Simulation summary

diamond-cubic Ge (space group Fd-3m), Co at an interstitial site, at the measured lattice, charge +1, spin 1, about Td symmetry, nucleus: Ge with 4 Ge at 2.45 Å, 4.69 Å from the atom with the most spin, mean of 12 alike by DFT-HSE06 → N↑ − N↓ in the atom's Voronoi cell 0.005 electrons, s-projected spin magnetization within the atom's PAW sphere 0.001 electrons, site-projected net spin of p character (PAW sphere) 0.003 electrons
ordered Hf0.5Zr0.5O2 (space group Pc), Ti–La complex (Ti_Hf–La_Hf), polar orthorhombic phase, Hf and Zr in alternate (001) planes, charge 0, spin 1/2, about C1 symmetry, nucleus: Ti with 7 O at 1.86 to 2.40 Å, part of the defect, 2.16 Å from the atom with the most spin by PBEsol on HSE06 geometries (remark: a lower, rearranged state exists) → N↑ − N↓ in the atom's Voronoi cell -0.020 electrons
m-HfO2, Sr on the Hf site, charge -1, spin 1/2, about C1 symmetry, nucleus: Hf with 7 O at 2.03 to 2.28 Å, 3.89 Å from the atom with the most spin by DFT-HSE06 (remark: this charge is never the stable one) → N↑ − N↓ in the atom's Voronoi cell 0.006 electrons, site-projected net spin of p character (PAW sphere) 0.002 electrons, d contribution to the site's PAW-sphere spin magnetisation 0.004 electrons
rutile SnO2 (space group P42/mnm), Hg on the Sn site, charge 0, spin 1, about D2h symmetry, nucleus: Sn with 6 O at 2.05 to 2.07 Å, 3.75 Å from the atom with the most spin, mean of 4 alike by DFT-HSE06 → N↑ − N↓ in the atom's Voronoi cell 0.000 electrons, s-projected spin magnetization within the atom's PAW sphere -0.002 electrons, site-projected net spin of p character (PAW sphere) -0.001 electrons, d contribution to the site's PAW-sphere spin magnetisation 0.003 electrons, atomic f spin population ρf (PAW sphere) 0.001 electrons